First-principles data

Y-substituted SrHfO₃ perovskite (2 Y replacing Hf, 1 O vacancy, 8-f.u. cell), minimum-energy configuration among those sampled, fully optimized, Pm symmetry, a ≤ b ≤ c in pseudocubic notation, monodomain, clamped-cell response at 0 K by DFT (LDA) (remark: the same calculation in r2SCAN+rVV10 missed its lab check) => mean static permittivity 27.4, static permittivity along a 33.0, static permittivity along b 24.1, static permittivity along c 25.0
polar Pca2₁ phase of ZrO₂ with 6.25 cat.% Y and compensating vacancies on 1.56% of O sites, (111)-oriented film at +2% biaxial strain, single Zr₃₀Y₂O₆₃ special quasirandom structure by DFT-PBEsol (remark: not checked against measurements) => mean static permittivity (at fixed strain) 30.8, static permittivity normal to the film (at fixed strain) 29.7, mean optical permittivity 5.40, static permittivity along the long axis a (at fixed strain) 23.8, static permittivity along b (at fixed strain) 32.2, static permittivity along the polar axis c (at fixed strain) 36.3
monoclinic ZrO₂, space group P21/c, doped with erbium (6.25% of cation sites) and containing 1.56% compensating oxygen vacancies, polar-phase (001) in-plane lattice, ε_∥ = +2%, this phase in its lowest-energy epitaxial orientation, single quasirandom Zr₃₀Er₂O₆₃ supercell by DFT-PBEsol (remark: not checked against measurements) => mean static permittivity (at fixed strain) 20.0, static permittivity normal to the film (at fixed strain, with its long axis in the film's plane and its twofold axis in the film's plane) 22.4, mean optical permittivity 5.18, lowest principal static permittivity (at fixed strain) 17.3, middle principal static permittivity (at fixed strain) 20.3, highest principal static permittivity (at fixed strain) 22.5
monoclinic (P21/c) Hf0.5Zr0.5O2 with Te on 6.25% of the cation sites, stress-free, one quasi-random Hf15Zr15Te2O64 cell by DFT (LDA) => mean static permittivity (at fixed strain) 19.8, lowest principal static permittivity (at fixed strain) 16.7, middle principal static permittivity (at fixed strain) 20.9, highest principal static permittivity (at fixed strain) 21.8
8-formula-unit BaZrO₃ perovskite supercell with 6 Ca substituted for Ba, single stress-free SQS, space group P42mc, pseudocubic axes a ≤ b ≤ c, single-domain response at 0 K and constant strain by r2SCAN+rVV10 with PBEsol's Born charges and ε∞ (remark: this method missed its lab check; the perovskite cell's tilts and polarity may come from its cation order; the cell is polar, so this may be a frozen ferroelectric's response) => mean static permittivity 49.1, static permittivity along a 34.1, static permittivity along b 56.5, static permittivity along c 56.5
cation–anion codoped Pca2₁ ZrO₂ (La on 3.12% of cation sites, Cl on 1.56% of anion sites), 0 GPa, Zr₃₁LaO₆₃Cl quasirandom supercell, single configuration by DFT-PBEsol => mean static permittivity (at fixed strain) 27.0, static permittivity along the long axis a (at fixed strain) 23.2, static permittivity along b (at fixed strain) 29.8, static permittivity along the polar axis c (at fixed strain) 28.1
anatase TiO₂:Sc,F (1 Sc replacing Ti, 1 F replacing O, 16-formula-unit cell), lowest arrangement found, stress-free, space group Pmm2, the ideal anatase cell's axes a ≤ b, single domain at 0 K and fixed strain by r2SCAN+rVV10 with PBEsol's Born charges and ε∞ (remark: this method missed its lab check) => mean static permittivity 48.0, static permittivity along a 52.1, static permittivity along b 66.5, static permittivity along c 25.5
polar Pca2₁ phase of HfO₂ with 3.12 cat.% Sr and compensating vacancies on 1.56% of O sites, (001)-oriented film at -2% biaxial strain, single Hf₃₁SrO₆₃ special quasirandom structure by DFT-r2SCAN (remark: not checked against measurements) => mean static permittivity (at fixed strain) 20.1, static permittivity normal to the film (at fixed strain) 21.6, mean optical permittivity 4.67, static permittivity along the long axis a (at fixed strain) 18.0, static permittivity along b (at fixed strain) 20.7, static permittivity along the polar axis c (at fixed strain) 21.6
cation–anion codoped Pca2₁ ZrO₂ (La on 6.25% of cation sites, F on 3.12% of anion sites), 0 GPa, Zr₃₀La₂O₆₂F₂ quasirandom supercell, single configuration by DFT (LDA) => mean static permittivity (at fixed strain) 25.4, static permittivity along the long axis a (at fixed strain) 21.3, static permittivity along b (at fixed strain) 27.2, static permittivity along the polar axis c (at fixed strain) 27.6
8-formula-unit SrTiO₃ perovskite supercell with 1 La substituted for Sr and 1 Sc for Ti, one quasi-random cell, stress-free, space group R3, pseudocubic axes a ≤ b ≤ c, single domain at 0 K and fixed strain by DFT (LDA) (remark: the same calculation in r2SCAN+rVV10 missed its lab check; a very soft mode makes the permittivity uncertain along one axis; the cell is polar, so this may be a frozen ferroelectric's response; its symmetry isn't settled; omits the quantum motion that keeps real SrTiO3 non-polar) => mean static permittivity 143, static permittivity along a 143, static permittivity along b 143, static permittivity along c 143
monoclinic ZrO₂, space group P21/c, doped with gallium (12.5% of cation sites) and containing 3.12% compensating oxygen vacancies, polar-phase (001) in-plane lattice, ε_∥ = +2%, this phase in its lowest-energy epitaxial orientation, single quasirandom Zr₂₈Ga₄O₆₂ supercell by DFT-r2SCAN (remark: not checked against measurements) => mean static permittivity (at fixed strain) 20.6, static permittivity normal to the film (at fixed strain, with its long axis in the film's plane and its twofold axis in the film's plane) 23.5, mean optical permittivity 4.72, lowest principal static permittivity (at fixed strain) 16.9, middle principal static permittivity (at fixed strain) 21.1, highest principal static permittivity (at fixed strain) 23.9
tetragonal P42/nmc phase of Hf₀.₅Zr₀.₅O₂ with Gd (6.25% of cation sites) and Ga (6.25% of cation sites), charge-balanced by vacancies on 3.12% of the O sublattice, 0 GPa, Hf₁₄Zr₁₄Gd₂Ga₂O₆₂ quasirandom supercell, single configuration by DFT-r2SCAN (remark: the same calculation in r2SCAN+rVV10 missed its lab check) => mean static permittivity (at fixed strain) 31.6, lowest principal static permittivity (at fixed strain) 28.3, middle principal static permittivity (at fixed strain) 29.9, highest principal static permittivity (at fixed strain) 36.6
polar Pca2₁ phase of HfO₂ with 6.25 cat.% In and compensating vacancies on 1.56% of O sites, (111)-oriented film at 0% biaxial strain, single Hf₃₀In₂O₆₃ special quasirandom structure by DFT-r2SCAN (remark: not checked against measurements) => mean static permittivity (at fixed strain) 21.3, static permittivity normal to the film (at fixed strain) 21.1, mean optical permittivity 4.67, static permittivity along the long axis a (at fixed strain) 18.8, static permittivity along b (at fixed strain) 22.8, static permittivity along the polar axis c (at fixed strain) 22.3
La/P co-substituted Pca2₁ Hf₀.₅Zr₀.₅O₂ (La on 6.25% of cation sites, P on 6.25% of cation sites), 0 GPa, Hf₁₄Zr₁₄La₂P₂O₆₄ quasirandom supercell, single configuration by DFT (LDA) (remark: the polar phase is strongly distorted; a more distorted form of the stress-free polar phase is lower; linear only in small fields) => mean static permittivity (at fixed strain) 36.5, static permittivity along the long axis a (at fixed strain) 22.6, static permittivity along b (at fixed strain) 30.9, static permittivity along the polar axis c (at fixed strain) 56.0
(Zn, Sb) co-doped rutile TiO₂ with 1 Zn and 2 Sb on Ti sites in 8 formula units, single-domain Imm2 phase, lowest-energy configuration sampled, clamped at its stress-free lattice, 0 K, parent rutile axes ordered a ≤ b by DFT (LDA) (remark: the same calculation in r2SCAN+rVV10 missed its lab check; functionals disagree over twofold along one direction; the cell is polar, so this may be a frozen ferroelectric's response; undoped rutile TiO2 comes out much too soft) => mean static permittivity 80.7, static permittivity along a 104, static permittivity along b 104, static permittivity along c 33.4
tetragonal (P42/nmc) Hf0.5Zr0.5O2 with Sc on 6.25% of the cation sites and compensating vacancies on 1.56% of the O sites, clamped to the polar phase's (111) plane at +3% biaxial strain, in its own lowest orientation, one quasi-random Hf15Zr15Sc2O63 cell by r2SCAN+rVV10 (remark: this method missed its lab check; the tetragonal cell is distorted, and is tetragonal only on average) => mean static permittivity (at fixed strain) 28.1, static permittivity normal to the film (at fixed strain, with its fourfold axis at about 55° to the film's normal) 23.4, lowest principal static permittivity (at fixed strain) 20.1, middle principal static permittivity (at fixed strain) 27.2, highest principal static permittivity (at fixed strain) 37.0